Simulation summary

[RPBE-D3//r2SCAN+rVV10] clean alpha-phase Al2O3(0001) substrate after Si2H6 adsorption, molecular adsorption, coverage 0.73 nm⁻² (remark: not checked against measurements; at best metastable, as a reacted form is lower in r2SCAN+rVV10): adsorption energy (negative if bound) = -0.73 eV